BaNi(SeO3)2 (C2/c) by r2SCAN+U -> total magnetic moment per atom 0.2 μB per atom
AgHfTeO6 (C2/c) by r²SCAN -> total magnetic moment per atom 0.0 μB per atom
Cs2Cu3PuCl12 (C2/m) by r2SCAN+U+rVV10 -> total magnetic moment per atom 0.3 μB per atom
La2CrPdAs2O2 (P-4m2) by r²SCAN -> total magnetic moment per atom 0.0 μB per atom
La6CoPt2Br3 (C2/m) by r2SCAN+rVV10 -> total magnetic moment per atom 0.0 μB per atom
CsCrPuO6 (Imma) by r2SCAN+U -> total magnetic moment per atom 0.3 μB per atom
cubic Mn2NiGa by r²SCAN -> total magnetic moment per atom 0.1 μB per atom
LaCo9Ge4 (I4/mcm) by r²SCAN -> total magnetic moment per atom 0.9 μB per atom
La3TcO7 (Cmcm) by r²SCAN -> total magnetic moment per atom 0.0 μB per atom
AgNi2IrO6 (R3) by r2SCAN+U -> total magnetic moment per atom 0.2 μB per atom
MnPd6In (I4mm) by r²SCAN -> total magnetic moment per atom 0.0 μB per atom
Cs2CrPu2Se6 (C2/m) by r2SCAN+rVV10 -> total magnetic moment per atom 1.1 μB per atom